Computed values

[r2SCAN meta-GGA] ScₓMg₁₋ₓPd₃ (x = 0.25) in Pm3̄m, random-alloy phase: formation energy = -0.56 eV per atom